With GGA-PBEsol, we obtain for the (11-20) surface of Ta3NbC2N2 in P-6m2 (4.5 Å film) a work function Φ of 4.16 eV.
Calculations on the Pb3SeTe2(100) surface in Pmmn, no. 59 (film 8.9 angstroms in thickness) with GGA-PBEsol yield an ionisation energy of 4.70 eV.
With TASK, we obtain for Rb2NiBr4Cl2 in I4/mmm, no. 139 a theoretical largest eigenvalue gap in the neighborhood of the Fermi level of 0.216 eV and a theoretical energy gap between occupied and unoccupied states of 0.216 eV.
With r²SCAN, we obtain for YZn2Ga2 in I4/mmm a heat of formation of -0.48 eV/atom.
With BEEF-vdW, we obtain for Hf7ZrFe2Ni2As4 in Cm (remark: doubtful: it includes the strain energy of another functional's geometry) a mixing enthalpy with respect to Pm Zr4FeNiAs2 and Pm Hf4FeNiAs2 of 4.268 meV atom⁻¹.
Calculations on a neutral Mo vacancy (site 2 of 5) in WMo11 in Immm (24-atom cell, W-rich) with HSE (remark: doubtful: it includes the strain energy of another functional's geometry) yield an E_f of 3.98 eV.
With WC, we obtain for Ba2SrAu3O6 in C2/m, no. 12 a heat of formation of -1.45 eV/atom.
With BLYP+D3, we obtain for NaLiN6 in P2/m a m_e* of 1.20 m0.
With PET-OMAD-S (machine-learned potential), we obtain for Ta3Nb2Au in P4/mmm, no. 123 a Voigt–Reuss–Hill shear modulus of 41.96 GPa, a Hill Young's modulus E_H of 116.7 GPa, a single-crystal elastic constant C11 of 211.9 GPa, a single-crystal elastic constant C12 of 174.9 GPa, a single-crystal elastic constant C13 of 146.9 GPa and a single-crystal elastic constant C33 of 241.7 GPa.
With TASK, we obtain for the PdCuZnAl(110) surface in P4mm, no. 99 (film 8.6 angstroms in thickness) a work function Φ of 4.54 eV.
Calculations on a neutral fluorine vacancy (V(F)) (5-fold site) in rubidium hexafluorogermanate (Rb2GeF6) in P63mc, no. 186 (cell size N_atoms = 36) with r2SCAN+D3(BJ)-ATM yield a theoretical largest eigenvalue gap in the neighborhood of the Fermi level of 3.511 eV and a theoretical energy gap between occupied and unoccupied states of 1.293 eV.
With HSE, we obtain for a neutral zirconium vacancy (V(Zr)) (site 1 of 3) in Zr5Ag in P4/mmm, no. 123 (cell size N_atoms = 24) an electronic DOS in a window of about ±0.4 eV centered on the Fermi energy of 0.868 states/eV per atom.
With r²SCAN, we obtain for the barytocalcite BaCaC2O6(010) surface (film 7.8 angstroms in thickness) an average nearest-neighbor distance of 1.520 Å, a film thickness t from the outermost nuclear positions of 6.864 Å and a min. internuclear distance of 1.273 Å.
With LDA, we obtain for a two-dimensional (2D) nanosheet of Sn2SSe in Pmc21, no. 26 (3 layers thick) a theoretical lowest direct band-gap energy E_dir of 1.122 eV.
With GGA-PBEsol, we obtain for the (101) surface of MgScNi in P4/mmm (9.1 Å film) an electronic DOS in a window of about ±0.2 eV centered on the Fermi energy of 0.795 states/eV per atom.
Calculations on TiRhZn in P-3m1, no. 164 with GGA-PBEsol yield a cell volume per atom of 14.2 Å³/atom.